First-principles data

crystal	system	theory	remark	bond distance R(O–C) [Å]	adsorbate–substrate bond distance d(O–Zn) [Å]	vertical offset Δz from the highest non-H atom of the pre-adsorption surface [Å]
bare a-InGaZnO4	O atom (bonded to C, and to Zn of the surface) of intact adsorbed Mo(CO)6, surface coverage 0.86 nm⁻²	r²SCAN+rVV10	one small patch, and a learned potential made the glass	1.16	2.25	0.4